lanthanum iridium oxide (La6IrO12) in No. 148, (0001) face, terminated by 3 O, with 3 O and 3 La beneath, from the bulk band edges by DFT (r2SCAN) → ionization energy 5.3 eV
RbBaTaS4 in Pnma, (100) surface, ending in Rb over 2 S, S, Ta and BaS, from the bulk band edges by hybrid DFT (HSE06) → ionization energy 5.9 eV
yttrium bismuth oxide (YBiO4) in No. 15, (010) face, terminated by 2 O, with Y beneath, from the bulk band edges by DFT (r2SCAN) → ionization energy 7.8 eV
double perovskite Sr2YbSbO6(010), O-terminated, with O and SrO beneath, from the bulk band edges by DFT (r2SCAN) → ionization energy 6.0 eV
Cu6TaNbS8 in P-4m2, (100) surface, ending in half a plane of Cu2S2 over CuNbS2, Cu2S2 and CuTaS2, from the bulk band edges by hybrid DFT (HSE06) → ionization energy 5.5 eV
calcium indium tin oxide (CaIn2SnO6) in No. 146, (11-20) face, O-terminated, with O and O beneath, from the bulk band edges by hybrid DFT (HSE06) → ionization energy 8.1 eV
nickel niobate(001) in No. 136, terminated by half a plane of NiO2, with NbO2 beneath, from the bulk band edges by r2SCAN+U → ionization energy 6.4 eV
calcium aluminum arsenide (Ca3Al2As4) in No. 15, (110) face, Ca-terminated, with As beneath, from the bulk band edges by DFT (r2SCAN) → ionization energy 3.5 eV